Calculated properties

When a loss peak (mostly the O-H stretch of hydrogen-bonded OH bonded to Si) in the infrared difference spectrum (after less before, reacting groups only, field normal to the surface, 20 cm-1 line width) of the step O-Ru(C5H5)* + HCOOH → O-Ru(O2CH)* + CpH (earlier: RuCp2 binds at O-H and loses Cp as CpH) on α-cristobalite SiO$_{2}$(101) slab bearing 4.9 single silanols (≡Si-OH) per square nanometer of surface (cell area 1.6 nm²) is calculated with r²SCAN+rVV10 (remark: such values missed their lab check in r2SCAN+rVV10; the product may have lower forms), the harmonic normal-mode frequency is 3530 cm-1. We ran LAK with a full core hole on r²SCAN geometries on an O atom (neighbours Ga at 1.90 Å (which has 4 O), Ga at 1.94 Å (4 O), Ga at 1.98 Å (5 O); 1.47 Å from the defect) at an O vacancy (charge +2; the missing O was bonded to 4 Ga; nearest metals Ga at 2.1 Å, Ga at 2.1 Å, Ga at 2.3 Å, Ga at 2.4 Å and Ga at 3.1 Å) in amorphous Ga$_{2}$O$_{3}$ (remark: such values missed their lab check; a learned potential made the glass) and found that its change in oxygen K-edge X-ray absorption onset energy from that of the same atom without the defect is 0.04 eV and its defect-induced shift of the same atom's O K-edge absorption centroid is -0.17 eV. We ran DFT-PBEsol on an ordered alloy with Re on 1 of 16 Mo sites in Mo (space group Im-3m) (neutral Mo15Re cell of symmetry Pm-3m, in tension along [100], other stresses relaxed) (remark: not checked against measurements; earlier instabilities weren't tested) and found that its ideal tensile strength (ITS, first local maximum in true stress) is 28.7 GPa, its engineering strain corresponding to the ideal tensile strength is 12.5 % and its Δσ$_{ideal}$/σ$_{ideal}$(pure host) is -4.8 %. When Cl$_{O}$–Y$_{Al}$ in α-Al$_{2}$O$_{3}$ (lowest-energy structure taken separately for each charge) is calculated with DFT-HSE06 (remark: the supercell may bias an open shell's anisotropy; not checked against measurements), the thermodynamic transition level ε(+2/+1) relative to the valence band maximum at a hydrostatic volumetric strain of -1.5% is 0.247 eV, the thermodynamic transition level ε(+2/+1) relative to the valence band maximum at a hydrostatic volumetric strain of +1.5% is 0.325 eV, the (+2/+1) charge transition level above the VBM at -2% biaxial strain in the (001) plane is 0.276 eV, the (+2/+1) charge transition level above the VBM at +2% biaxial strain in the (001) plane is 0.167 eV, the (+2/+1) charge transition level above the VBM at -1% strain under uniaxial stress along [100], most favorable defect orientation is 0.304 eV and the (+2/+1) charge transition level above the VBM at +1% strain under uniaxial stress along [100], most favorable defect orientation is 0.254 eV. We ran rev-vdW-DF2 on the elementary step AlHI$_{2}$* → AlHI* + I* on the Al/Cu-terminated η2-CuAl(001) surface, with cell axes ordered b < c < a and found that its transition-state Al–I bond length for the bond being broken is 3.36 Å, its imaginary frequency of the transition state (magnitude, rigid slab) is 40 cm-1, its net Bader charge of the adsorbate at the transition state is -1.42 e and its ZPE difference between transition state and initial state is -0.01 eV. When thermal ALD Rh on Rh(211), pulse sequence [RhCl(PF3)2]2 → H2 (doses: 10 Pa for 2 s then 100 Pa for 10 s, with 5 s purges) is calculated with a mean-field microkinetic model on optB88-vdW//rev-vdW-DF2 (worse than guessing on published processes) (remark: this model missed its lab check; every site acts as a step edge in the model), the high-temperature end of the ALD window for a scan from 50 to 400 °C is 250 °C. We ran DFT-PBEsol on C diffusion along the Cu(111)/Ru(0001) coincidence interface (13:12 interface supercell, azimuthal rotation 16.1°, misfit strain of -2.7% and -2.7% taken up by Ru) (remark: the same calculation in r2SCAN missed its lab check; an idealized interface; metastable, as the host can rebuild around the defect) and found that its activation energy for diffusion along [$\bar{1}$01] (including any defect formation energy) is 1.08 eV, its activation energy for diffusion along [1$\bar{2}$1] (including any defect formation energy) is 1.08 eV, its minimum activation energy over directions, referenced to bulk diffusion is -0.12 eV and its lowest grain-boundary diffusion activation energy relative to bulk, including the segregation energy is -2.10 eV. We ran transition-state theory on RPBE//r²SCAN+rVV10 on the etch step *NH2 + *NH → *N + NH3(g) (NH3 forming from NH2 and a neighbouring NH; once the site has reacted with 3 HBr) on unpassivated GaN(10$\bar{1}$0) surface (0.99 nm² surface cell) (remark: not checked against measurements; the initial surface may have a lower form) and found that its common logarithm of the barrier-crossing rate coefficient in s⁻¹ at 25 °C is -33.5, its common logarithm of the barrier-crossing rate coefficient in s⁻¹ at 250 °C is -13.1 and its common logarithm of the barrier-crossing rate coefficient in s⁻¹ at 600 °C is -2.2. When Mo substituting for Sc at the Σ5 (310)[001] symmetric tilt grain boundary in L12 Al$_{3}$Sc (solute coverage 0.95 atoms/nm²) is calculated with RPBE (remark: not checked against measurements), the segregation energy from the same sort of site in bulk Al$_{3}$Sc (negative if bound) at the most stable site is -0.67 eV. We ran ωB97M-V/SMD//B3LYP-D4 on the intermediate in the aqueous cleavage of the Si-O bond of Si(CH3)(OH)2-OSiH3 (a cluster model of a low-k organosilicate) by acid hydrolysis with H3O⁺ (4 further explicit waters, etchant at 1 mol/L, associative path; at this point: adduct) and found that its WBI of the Si–O bond to the leaving group is 0.41, its partial charge on the central Si from IAO population analysis is 1.79 e and its leaving O atom charge (IAO) is -0.85 e. When a Zn atom (bonded to 4 O; 2.50 Å from the defect) at interstitial H (charge -1; as H on metal; nearest metals Zn at 1.6 Å, Zn at 1.8 Å, Zn at 2.5 Å, In at 2.9 Å and Zn at 3.3 Å) in amorphous oxide of In and Zn in the atomic ratio 1:2 is calculated with HSE06 on r²SCAN geometries (remark: such values missed their lab check; a learned potential made the glass; usually not the lowest form at this charge), the C_Q (e²qQ/h) of ⁶⁷Zn is 22.9 MHz. We ran r²SCAN on HSE06 geometries on C$_{Si}$–F$_{C}$ in 4H-SiC (4H polytype, charge +2, spin 1/2, on the hexagonal site of Si and the quasi-cubic site of C, about Cs symmetry, nucleus: Si with 4 C at 1.89 to 1.97 Å, 3.16 Å from the atom with the most spin) and found that its local spin population from Voronoi analysis is 0.037 electrons.